{"compound": "MgCr2O5", "space_group": "Cmcm", "method": "DFT (r2SCAN)", "formation energy [eV/atom]": -2.2}
{"compound": "monoclinic BaSrTiSeS3", "space_group": "P21, monoclinic", "method": "WC", "remark": "doubtful: it includes the strain energy of another functional's geometry", "formation energy [eV/atom]": -1.8}
{"compound": "Zn2LaAs2", "space_group": "P-3m1", "method": "DFT (r2SCAN)", "formation energy [eV/atom]": -0.8}
{"compound": "NbSi3C3Sn", "space_group": "Pm", "method": "DFT (LDA)", "remark": "doubtful: it includes the strain energy of another functional's geometry", "formation energy [eV/atom]": 0.4}
{"compound": "triclinic ZnCdAl2I8", "space_group": "P1, triclinic", "method": "rVV10", "formation energy [eV/atom]": -0.9}
{"compound": "stannite CuZn2InS4", "space_group": "I-42m, tetragonal", "method": "TM", "formation energy [eV/atom]": -0.6}
{"compound": "triclinic VMoNi10", "space_group": "P-1, triclinic", "method": "MS1", "remark": "doubtful: it includes the strain energy of another functional's geometry", "formation energy [eV/atom]": -0.1}
{"compound": "Ti2NbAu", "space_group": "P4/mmm", "method": "DFT (r2SCAN)", "formation energy [eV/atom]": -0.3}
{"compound": "cubic ZrAgPdAl", "space_group": "F-43m, cubic", "method": "hybrid DFT (HSE06)", "remark": "doubtful: it includes the strain energy of another functional's geometry", "formation energy [eV/atom]": -0.6}
{"compound": "rhombohedral Ti6GaO", "space_group": "R-3, rhombohedral", "method": "DFT (r2SCAN)", "formation energy [eV/atom]": -0.9}
{"compound": "rhombohedral Mg2AgZn3", "space_group": "R-3m, rhombohedral", "method": "hybrid DFT (HSE06)", "formation energy [eV/atom]": -0.2}
{"compound": "monoclinic Na4AuI2Cl", "space_group": "P2/m, monoclinic", "method": "r2SCAN+D4", "formation energy [eV/atom]": -1.3}
{"compound": "hexagonal RuAu3", "space_group": "P-6m2, hexagonal", "method": "hybrid DFT (HSE06)", "remark": "doubtful: it includes the strain energy of another functional's geometry", "formation energy [eV/atom]": 0.3}
{"compound": "tetragonal Zr2TiZn", "space_group": "P42/mmc, tetragonal", "method": "PET-MAD-S 1.6 (machine-learned potential)", "formation energy [eV/atom]": -0.1}
{"compound": "rhombohedral Pd2AgB", "space_group": "R3m, rhombohedral", "method": "DFT (PBEsol)", "formation energy [eV/atom]": -0.2}
{"compound": "tetragonal B5N4P", "space_group": "I-4, tetragonal", "method": "PET-OMAD-S (machine-learned potential)", "formation energy [eV/atom]": -0.8}